Calculated properties

tetragonal PbTiO3 (P4mm) / hybrid DFT (HSE06) / HSE06 density-of-states hole mass m_dh: 0.94 m_0 / valence band complexity factor N_v*K* from HSE06: 2.2 / smallest principal hole effective mass (HSE06): 0.46 m_0 / maximum effective mass of holes over all directions with the HSE06 hybrid functional: 1.03 m_0 / minimum vertical separation between the two highest valence bands near the VBM (HSE06): 2.43 eV / assured N_v*K* for holes (HSE06): 2.2
Hf8C2O (C2/m, monoclinic) / DFT (r2SCAN) / net spin moment: 0.00 μ_B/atom
SnTc2O8 (P-3, trigonal) / vdW-DF3-opt2 / net spin moment: 0.00 μ_B/atom
Sc2NiCu(111) slab (Fm-3m, cubic), no spin / r²SCAN+rVV10 / E_surf: 1.75 J/m²